Computed values

Q: What does r2SCAN molecular dynamics give for the recoil ejection of O from the surface of Cl-covered monoclinic HfO₂(1̄11) with 2.3 terminal (on-top) and 6.9 bridging Cl per nm² (recoil of an O lying 2.20 Å below the topmost atom (3 O-Hf bonds to the surface) at 25° to the outward normal, random open azimuth, 1.31 nm² supercell at 0 K) (remark: not checked against measurements; it passes close to another atom; from the kinematics of one elastic head-on hit from behind, so not a sputtering threshold)?
A: The minimum incident He ion energy to reach the recoil threshold is 17.7 eV, the minimum incident Ne ion energy to reach the recoil threshold is 11.5 eV, the minimum incident Ar ion energy to reach the recoil threshold is 13.9 eV, the minimum incident Kr ion energy to reach the recoil threshold is 21.0 eV, the minimum incident Xe ion energy to reach the recoil threshold is 29.2 eV and the knock-on threshold (incident electron energy) is 76.7 keV.

Q: What does r2SCAN molecular dynamics give for the recoil ejection of Co from the surface of clean Co(0001) surface (kick 25° from the outward normal at a random open azimuth to the outermost Co, which has 9 Co–Co bonds to the surface, 0.63 nm² cell at 0 K) (remark: this method missed its lab check on differences between elements' cohesive energies; a weaker kick sends it skimming sideways, and might free it in the end; from the kinematics of one elastic head-on hit from behind, so not a sputtering threshold)?
A: The minimum incident He ion energy to reach the recoil threshold is 32.3 eV, the minimum incident Ne ion energy to reach the recoil threshold is 10.1 eV, the minimum incident Ar ion energy to reach the recoil threshold is 7.99 eV, the minimum incident Kr ion energy to reach the recoil threshold is 7.93 eV, the minimum incident Xe ion energy to reach the recoil threshold is 9.00 eV and the knock-on threshold (incident electron energy) is 176 keV.